We ran r²SCAN on double perovskite Sr₂CaIrO₆ and found that its root-mean-square displacement of Sr along one axis at 298 K is 0.090 Å, its root-mean-square displacement of Ca along one axis at 298 K is 0.072 Å, its root-mean-square displacement of Ir along one axis at 298 K is 0.057 Å and its root-mean-square displacement of O along one axis at 298 K is 0.093 Å.